Calculated properties

Within r2SCAN meta-GGA, S on Co's site in CoSi2 (Fm-3m) (remark: not checked against measurements) is found to have a formation energy above that of the most favorable S site, at the Co-rich extreme where the formation energy of a native defect falls to zero of 0.72 eV, a formation energy above that of the most favorable S site, at the Si-rich extreme where the formation energy of a native defect falls to zero of 0.00 eV and a relative formation energy of S (most stable site = 0) at chemical potentials midway between the two limits of 0.01 eV. Within GGA-PBEsol, an interstitial sulfur atom in Ir (Fm-3m) (remark: not checked against measurements) is found to have a relative formation energy of S (most stable site = 0) of 2.58 eV. Within RPBE, off-center S_Ta in Ta (Im-3m) (remark: not checked against measurements) is found to have a relative formation energy of S (most stable site = 0) of 0.49 eV. An interstitial sulfur atom in Ru (P6₃/mmc) was studied in RPBE (remark: not checked against measurements), where its relative formation energy of S (most stable site = 0) equals 1.80 eV.